Calculations on one Xe atom in amorphous phase of Si4O5N2 (at the saddle point of the bottleneck found in one amorphous cell, encircled by 9 Si, 2 N and 7 O atoms, centered 1.84 Å from the closest unperturbed network atom, Xe and O making the closest contact at 2.61 Å) with r²SCAN+rVV10 (remark: a learned potential made the glass) yield a net Bader charge of the xenon atom of 0.07 e, a largest single-atom displacement of the glass network of 0.90 Å and a glass strain energy of 2.29 eV.
With rev-vdW-DF2, we obtain for solid Cd(Me)2 (molecular solid, P21/c, 4 f.u. per primitive cell) (remark: this method missed its lab check on differences between like compounds; this functional's sublimation energies depend on the pseudopotentials) a sublimation energy at 0 K without ZPE of 48.7 kJ/mol, a heat of sublimation at 298 K of 43.7 kJ/mol, a static sublimation energy without molecular relaxation of 49.2 kJ/mol and a ΔE_relax (isolated molecule, crystal geometry → optimized geometry) of -0.5 kJ/mol.
With r²SCAN-D4//ωB97X-D3(BJ), we obtain for the process e⁻ + GaF(NH2) → GaF + NH2⁻ (dissociative attachment, gas phase) (remark: not checked against measurements) a thermodynamic energy threshold E_thr at 0 K of 0.73 eV.
Calculations on HfO2 (polar orthorhombic Pca2₁) doped with In on 6.25% of the cation sublattice and charge-balanced by vacancies on 1.56% of O sites (fully relaxed, one Hf30In2O63 SQS, uniform switching through the tetragonal P4_2/nmc structure) with HSE06 on r²SCAN+rVV10 geometries yield a calculated electronic band gap (at the transition state) of 5.17 eV.
Calculations on BaSn3 (P63/mmc, No. 194) (r2SCAN-relaxed structure) with HSE06 + Boltzmann transport with a constant mean free path (remark: the same calculation in r2SCAN missed its lab check; so anisotropic that a polycrystal's value can lie far from the mean) yield an apparent carrier conc. n_Hall at 295 K (from magnitude of avg. RH) of 1.21 ×10²² cm⁻³.
Calculations on Cl on the Co site at the coincidence interface between CoAl(110) and Si-terminated 3C-SiC(111) (areal solute density 1/0.90 nm⁻², commensurate 8:11 surface cells, θ = 12.4°, ε(SiC) = 3.1%, -3.3%) with RPBE (remark: the same calculation in r2SCAN missed its lab check; an idealized interface, with no sites tried inside the SiC; the host has moments that may be an artifact; the interface was relaxed in a higher electronic state; includes a transfer of charge that parted faces wouldn't have) yield an effect of solute on work of separation, per solute atom, Rice-Wang (positive = cohesion-enhancing, negative = embrittling), SiC-side fracture surface carrying the solute of -3.56 eV.
With DD-r²SCAN, we obtain for C on Si's site next to interstitial H in diamond cubic Si (Fd-3m) (in its lowest form at each charge) a lowest principal value of the defect elastic dipole, q = -1, Fermi energy at the valence-band maximum (expansion positive) of -14.4 eV, an intermediate principal double-force moment of the defect (elastic dipole, positive = expansive), charge -1, Fermi level at the top of the valence band of -14.4 eV and a P1 in the -1 charge state for EF = Ev (elastic dipole principal values ordered P1 ≥ P2 ≥ P3, positive for dilatation of the crystal) of 6.3 eV.
Calculations on an ordered monolayer of the carboxylic acid C12H24O3 (R-COOH → RCOO* + H*, R = 11-hydroxyundecyl, H* on a surface anion) on bare monoclinic HfO2(-111) substrate (grafting density 2.29 molecules/nm², 1 per simulation cell) with rev-vdW-DF2 yield a gauche defect count of the molecular tails of 0 per cell, a mean molecule–substrate bond count of 2 per molecule and an average O–Hf bond length (molecule–surface) of 2.20 Å.
With LAK on r²SCAN geometries, we obtain for a Zn atom (bonded to 4 O; 2.60 Å from the defect) at interstitial H (charge +1; as a hydroxyl; nearest metals Zn at 2.5 Å, In at 2.6 Å, Zn at 2.6 Å, Zn at 2.6 Å and Zn at 2.6 Å) in amorphous indium zinc oxide with an atomic In:Zn ratio of 1:3 (remark: such values missed their lab check; a learned potential made the glass) a zinc-67 quadrupolar coupling C_Q of 24.4 MHz.
With r²SCAN, we obtain for wurtzite Al0.75Sc0.25N with 12.5% Gd on the cation sublattice (zero external stress, random alloy modelled by one Al30Sc12Gd6N48 SQS) (remark: not checked against measurements) an a-axis lattice parameter of 3.326 Å and a c-axis length of 5.076 Å.
With RPBE//rev-vdW-DF2, we obtain for the reaction CH3CH(CH3)OH* → CH3CH(CH3)O* + H* on Al-terminated Al3Ti(110) (remark: not checked against measurements) a reaction energy E_rxn, non-interacting separate adsorbates of -0.60 eV.
With r²SCAN on r²SCAN+rVV10 geometries, we obtain for the reaction Si-O + HBr → Si-Br + H-O of one molecule with one Si-O bond in organosilicate glass (SiCOH) in porous form (methyl:Si = 2:3, cell formula Si27C18O45H54) (attack at the Si of one SiO4 unit, 1.62 Å bond taken as typical, leaving O shared by 2 Si with a bridging angle of 141°) (remark: not checked against measurements; the glass is a bond-switching model) an initial-state energy (molecule next to the bond) referenced to the free gas and the bare glass of -0.17 eV.
Calculations on an O atom (bonded to 1 In and 2 Ga; 2.87 Å from the defect) at an O vacancy holding two H (charge 0; as two H on metals; the missing O was bonded to 2 In and 1 Ga; nearest metals Ga at 1.9 Å, In at 2.1 Å, In at 2.2 Å, Ga at 3.6 Å and In at 3.7 Å) in amorphous In-Ga oxide (In:Ga = 1:1) with HSE06 on r²SCAN geometries (remark: such values missed their lab check; a learned potential made the glass) yield a ¹⁷O quadrupolar coupling constant C_Q of 5.84 MHz.
Calculations on a vacancy on the N sublattice complexed with interstitial H in aluminum nitride (AlN) (charge 0, Cs symmetry, local vibrational mode: the highest of 3, an asymmetric Al-H-Al stretch) with r²SCAN (remark: rough, as the stretch pulls hard on its neighbours) yield a harmonic vibrational frequency of 2210 cm-1 and an ω_harm (defect H → D) of 1575 cm-1.
Calculations on Rh_2 cluster on α-cristobalite SiO2(101) with 4.9 single silanols per nm² (no chemical reaction with the support) with HSE06+D3(BJ)//r²SCAN+rVV10 (remark: the same calculation in r2SCAN+rVV10 missed its lab check; rests on an intact structure that is metastable against reacting with the surface) yield an energy of the heaped or upright form less the flat-lying form of 0.00 eV.
With r²SCAN + T-matrix and Boltzmann transport, we obtain for Se on the O site in corundum (alumina) (charge q = 0, n_def = 1×10²⁰ cm⁻³) (remark: this method missed its lab check) an avg. phonon-defect relaxation rate 1/τ_def (f = 2 THz) of 1.3 ns⁻¹, an avg. phonon-defect relaxation rate 1/τ_def (f = 3 THz) of 11 ns⁻¹, an avg. phonon-defect relaxation rate 1/τ_def (f = 4 THz) of 170 ns⁻¹, an avg. phonon-defect relaxation rate 1/τ_def (f = 6 THz) of 260 ns⁻¹, an avg. phonon-defect relaxation rate 1/τ_def (f = 8 THz) of 190 ns⁻¹ and an avg. phonon-defect relaxation rate 1/τ_def (f = 12 THz) of 200 ns⁻¹.
Calculations on H⁻ production by DEA to gas-phase SnH(CF3) with Sn(CF3) as the neutral fragment with r²SCAN-D4//ωB97X-D3(BJ) (remark: not checked against measurements) yield a thermodynamic energy threshold E_thr at 0 K of 1.85 eV.
With r²SCAN+rVV10, we obtain for polar o-phase (Pca21) Hf0.5Zr0.5O2 containing uncompensated O vacancies at a site concentration of 1.56% ((111) thin film under 0% epitaxial strain, equal biaxial, one Hf16Zr16O63 SQS supercell, single-domain, Cartesian 1 along the longest lattice vector of the polar cell, 3 along +P with fluorite as the zero of polarization) (remark: not checked against measurements) an elastic stiffness constant C44 of 92 GPa, an elastic stiffness constant C55 of 94 GPa and an elastic stiffness constant C66 of 134 GPa.
With ωB97M-V/C-PCM//B3LYP-D4, we obtain for Ge–Si bond cleavage in GeH2(SiH3)-SiH3 (a cluster model of SiGe) by F⁻ in aqueous solution (direct mechanism with no adduct intermediate, 3 additional explicit waters, etchant concentration 1 mol/L) (remark: this method missed its lab check; ωB97M-V's barriers for Ge and SiGe are far above those from measured etch rates) a free energy of activation ΔG_act (25 °C, max. rise from reactants or any prior minimum) of 164.7 kJ/mol and a common logarithm of the transition-state theory (TST) rate per bond per second in 1 molar etchant at 25 °C of -16.1.
Calculations on Ni/Ru(0001) (single adatom, 1 ML H in fcc hollows) with RPBE (remark: the same calculation in r2SCAN+rVV10 missed its lab check on barriers) yield an activation energy for adatom hopping along the easiest direction of 0.362 eV.
Calculations on the elementary step CH2C(O)CHCCH* + * → CH2CCHCCH* + O* on Mo(110) with rev-vdW-DF2 (remark: this method missed its lab check) yield an intrinsic activation energy of the surface step, from the adsorbed reactant of 0.74 eV.
Calculations on an isolated TiO2(101) slab of 4 cation layers cleaved from bulk anatase (I41/amd) (2×1 supercell, 2 H2O adsorbed on each surface per 39 Å² cell) with one-shot HSE06 on r²SCAN+rVV10 orbitals and geometries (remark: not checked against measurements; these methods wrongly put other TiO2 phases below rutile) yield a relative energy (bulk P42/mnm rutile plus free H2O at 0 K taken as zero) of -86.1 meV per cation and a bulk energy of the corresponding polymorph with respect to rutile (P42/mnm) of -90.5 meV per cation.
Calculations on interstitial H atom at a coherent twin interface on the (111) plane of gallium phosphide (GaP) (F-43m, No. 216) (rotational twin, charge state +1) with PBEsol on rescaled r²SCAN geometries (VASP) (remark: not checked against measurements; uncertain by about 0.005 eV from the potential step across the fault) yield a minimum segregation energy over sites in the planar fault, for the side of the polar fault on which the defect has the lower energy, negative if bound to the fault of -0.044 eV.
Calculations on gaseous Hf(SH)3 (name: tris(sulfanyl)hafnium) with binary-encounter-Bethe (BEB) theory on Hartree-Fock orbitals with an ωB97M-V threshold (remark: not checked against measurements; Hartree-Fock's electronic state may differ from DFT's) yield a maximum total electron ionization cross section σ_max of 16.2 Å² and an electron energy at the ionization cross section maximum of 62 eV.
With LC-ωPBE-D3(BJ)/SMD//B3LYP-D4, we obtain for the aqueous cleavage of the Si-O bond of Si(CH3)(OH)2-OSiH3 (a cluster model of a low-k organosilicate) by HF with acetic acid (3 further explicit waters, etchant at 1 mol/L, its parts already together, associative path) (remark: this method missed its lab check) a Gibbs free energy of association of the separated reactants into the reactant complex at 25 °C of 15.5 kJ/mol, a free energy of the Si–F bond-forming transition state TS1 relative to the isolated reactants at 25 °C of 61.4 kJ/mol, a ΔG(INT1, adduct) at 25 °C relative to separated reactants of 53.1 kJ/mol, a Gibbs free energy change from the separated reactants to the second intermediate, an adduct, at 25 °C of 33.4 kJ/mol, a ΔG‡(TS3) relative to separated reactants (Si–O scission + 2 H transfers, 25 °C) of 53.2 kJ/mol and a G(product complex) − G(separated reactants) at 25 °C of 11.2 kJ/mol.
Calculations on the initial uptake of tetrakis(dimethylamido)hafnium after the inhibitor butylphosphonic acid (100 Pa; a layer with a one-molecule gap in each cell wherever it stays) on uncovered TiN(100) compared with amorphous HfO2 having an OH density of 6.7 nm⁻² (precursor gas at 10 Pa) with transition-state theory on optB88-vdW//r²SCAN+rVV10 (no better than guessing on published processes) (remark: r2SCAN+rVV10 missed its lab check on sticking probabilities; first steps on ideal surfaces, not a film's selectivity; one patch of a glass that a learned potential made; the limits are for a further step that takes 1 s or no time; this approach missed its lab check on selectivity; uptake on HfO2 may be too high; uptake on TiN(100) is rough) yield a lower-bound estimate of the decadic logarithm of the uptake-rate ratio of TiN(100) to HfO2 at 350 °C of -18.7 and an upper limit of lg(R_TiN(100)/R_HfO2) at T = 350 °C of -17.1.
Calculations on Cu(111) surface alloy with 25 at.% Mo in the outermost layer with RPBE (remark: the added element's arrangement is assumed) yield a vacuum work function of 4.49 eV.
With rev-vdW-DF2//r²SCAN+rVV10, we obtain for the reaction [C2H5O]* + HfCl4 → Cl* + [C2H5O]HfCl3 at a full inhibitor layer of ethanol (bound by EtOH → C2H5O* + ½ H2; 6.7 per nm²), less one molecule per cell, on clean tungsten (110) surface (cell footprint 1.48 nm²) (remark: not checked against measurements; the reference layer relaxed to a lower form) a ΔE_rxn (separated reactants → adsorbed products) of -0.84 eV.
Calculations on an interstitial Ge atom in amorphous hydrogenated silicon carbonitride, a-SiCN:H, containing 39 at.% H (EF at midgap) with r²SCAN+rVV10 on r²SCAN geometries (remark: not checked against measurements; the glass is a bond-switching model; no lower charge was tried) yield an energetically favoured charge state of 0.00 e.
With dielectric-dependent range-separated hybrid r²SCAN, we obtain for the F_Se/V_Se complex (vacancy on the opposite side of the layer) in free-standing monolayer 2H-WSe2 (remark: such values missed their lab check) an ε(0/+1) − Ev of 1.02 eV, a donor ionization energy (0/+1) of 1.55 eV, a (+1/0) transition level referenced to vacuum of -4.74 eV, an acceptor ionization energy (-1/0) of 1.99 eV, an Ec − ε(-1/0) of 0.58 eV and a (0/-1) transition level referenced to vacuum of -3.77 eV.
With HSE06-D3(BJ)//r²SCAN+rVV10, we obtain for the reaction Si2H6(g) → SiH3* + SiH3* (dissociative adsorption; SiH3 goes to the C atom and SiH3 to the Si atom) at an atom of a step's edge and a top atom bonded to it (bare Si and bare C) on bilayer-stepped 4H-SiC(000-1), otherwise H-saturated (cell cross-section 2.62 nm² parallel to the surface) (remark: r2SCAN+rVV10 missed its lab check on barriers; other bonds change too; the product isn't quite the equation's) a reverse barrier of 1.02 eV.
With RPBE on PBEsol geometries, we obtain for Si on Nb's site at the 1/2⟨111⟩ screw dislocation in Nb (Im-3m) (Burgers vector 1/2⟨111⟩, line along ⟨111⟩, one defect per 8.5 Å of line) (remark: the same calculation in r2SCAN missed its lab check in other metals) a defect–dislocation interaction energy, with attraction counted as positive of 0.26 eV.